Simulation summary

According to DFT-r2SCAN, scrutinyite-type tin dioxide has a net magnetic moment μ of 0.0 μ_B/atom.